Calculated properties

thermal ALD of CoAl on Al/Co-terminated CoAl(110) from Co(EtCp)2, then Al(CH3)2Cl, then H2 (doses: 10 Pa for 2 s then 100 Pa for 10 s then 100 Pa for 10 s, with 5 s purges) was studied in a mean-field microkinetic model on RPBE//rev-vdW-DF2 (worse than guessing on published processes) (remark: this model missed its lab check; the model has no sink for the precursor's carbon, so any that stays limits growth; no growth of CoAl, with solid C favoured; that may be false, as this functional puts deposition too far uphill), where its net Al loading per cycle at T = 300 °C equals 0.0079 atoms/nm².